compound & symmetry & case & method & Γ$_{4ph}$/Γ$_{total}$ of heat-carrying phonons at 300 K (r2SCAN, BTE) [%] & MFP below which phonons contribute 50% of κ$_{lat}$ at 300 K (r²SCAN, BTE) [nm] \\
\hline
trigonal LaMnO$_{6}$Sb & P$\bar{3}$1c, No. 163 & temperature: 300 & DFT (r2SCAN) & 4.9 & 21.8 \\